DFT results

formula & symmetry & case & method & remark & formation energy [eV per atom] \\
\hline
Ti3MoIr2 & P-3m1 & - & DFT-r2SCAN & doubtful: it includes the strain energy of another functional's geometry & -0.85 \\
rhombohedral SnGeSe$_{2}$ & R-3m, #166 & - & DFT-HSE06 & doubtful: it includes the strain energy of another functional's geometry & -0.26 \\
tetragonal CaScAl$_{6}$ & P4/mmm, #123 & - & TPSS & doubtful: it includes the strain energy of another functional's geometry & -0.29 \\
tetragonal GeSnSTe & P4/mmm, #123 & - & MACE-MPA-0 (machine-learned potential) & - & -0.13 \\
trigonal TiNi$_{2}$Si$_{6}$ & P-3m1, #164 & - & DFT (LDA) & doubtful: it includes the strain energy of another functional's geometry & -0.42 \\
tetragonal Ca$_{4}$Al$_{4}$P$_{4}$CN$_{3}$ & I4mm, #107 & - & DFT-HSE06 & doubtful: it includes the strain energy of another functional's geometry & -0.41 \\
trigonal SnTi$_{2}$Te$_{3}$Se$_{3}$ & P3m1, #156 & - & MACE-MPA-0 (machine-learned potential) & doubtful: it includes the strain energy of another functional's geometry & -0.67 \\
tetragonal LaOs$_{2}$Ga$_{2}$C & P4/mmm, #123 & - & DFT-r2SCAN & - & -0.35 \\
Lu2WMo & P4mm & - & WC & - & 0.14 \\
tetragonal InSn$_{3}$ & I-42d, #122 & - & r2SCAN+rVV10 & doubtful: it includes the strain energy of another functional's geometry & 0.05 \\
orthorhombic Hf$_{3}$Pd$_{4}$Si$_{4}$ & Immm, #71 & - & DFT-r2SCAN & - & -0.86 \\
ScAl6BSb8 & P3m1 & - & DFT-PBEsol & - & 0.01 \\
tetragonal TiW$_{2}$Re$_{4}$ & I4mm, #107 & - & r2SCAN+rVV10 & doubtful: it includes the strain energy of another functional's geometry & -0.05 \\
monoclinic Ni$_{6}$TeSe$_{7}$ & Cm, #8 & - & DFT-HSE06 & doubtful: it includes the strain energy of another functional's geometry & -0.25 \\
NaAlSiS4 & I-4 & - & DFT-r2SCAN & - & -1.15 \\
Tl2MgBr2Cl2 & I4/mmm & - & DFT-PBEsol & - & -1.32 \\
tetragonal Ga$_{5}$As$_{2}$P$_{3}$ & I-4m2, #119 & - & r2SCAN-L & doubtful: it includes the strain energy of another functional's geometry & -0.46 \\
TlSe-type InGaSe$_{2}$ & - & initialized in the I4cm phase & WC & - & -0.54 \\
Ca2LuPd7P3 & I-4m2 & - & DFT-PBEsol & - & -0.97 \\
hexagonal Zr$_{4}$LiC$_{2}$Bi & P-6m2, #187 & - & DFT-HSE06 & doubtful: it includes the strain energy of another functional's geometry & -0.61 \\
monoclinic SrCa$_{2}$YTe$_{4}$ & P2/m, #10 & - & MACE-MPA-0 (machine-learned potential) & - & -1.59 \\
Sr3NbFe2S9 & P-3m1 & - & DFT (LDA) & doubtful: it includes the strain energy of another functional's geometry & -1.11 \\
Ba2Zr2S5 & P4/mmm & - & SevenNet-0 (machine-learned potential) & - & -1.74 \\
orthorhombic SnSiC$_{2}$ & Pmm2, #25 & - & DFT-r2SCAN & - & 0.76 \\